compound	symmetry	case	functional	result
Ga₂S₂Te	I4₁md	-	DFT-PBEsol	cell length a 7.057 Å; c-axis length 10.09 Å; ρ 4.378 g/cm^3; mean nearest-neighbour (NN) spacing 2.344 Å; minimum first-shell coordination distance d_min of S 2.289 Å; longest center-to-vertex distance in the S coordination polyhedron 2.341 Å
CdCu₃O₄	Pm3̄m	-	revPBE	D(E) averaged from about 0.2 eV below to about 0.2 eV above EF 0.755 states/eV per atom
ScCu2AlO4	C2/m	+0.5% biaxial strain in the (001) plane	DFT-PBEsol	calculated energy band gap 1.99 eV
Ta₄WMo₃N₈	C2/m	+1.5% isotropic strain within the (010) plane	DFT (LDA)	D(E) averaged from about 0.4 eV below to about 0.4 eV above EF 0.418 states/eV per atom